Computed values

formula  case  method  solute-to-nearest-Si distance for the W solute [Å]  solute-to-nearest-Ti distance for the W solute [Å]  QTAIM charge of the W solute [e]  Voronoi volume of the W solute [Å³]
W_Si substitutional defect at the (131) twin boundary in C54-type TiSi<sub>2</sub>  most stable site, one solute atom per 0.73 nm², with a the shortest axis and c the longest  r²SCAN  2.42  2.72  -0.13  14.8